Simulation summary

Task: estimate the MS-B86bl result for GaCu2Ba (R-3m, No. 166).
Answer: average DOS within approximately ±0.2 eV of the Fermi level 0.496 states/eV per atom and average electron speed at the Fermi level 5.867 10⁵ m/s